DFT results

CaNiO (space group P4<sub>2</sub>/mmc) by PBEsol => heat of formation -1.49 eV per atom
Mg6PbO8 (space group Fm-3m) by vdW-DF-cx (remark: without LO-TO splitting) => highest phonon wavenumber at q = 0 (without LO–TO splitting) 565 cm-1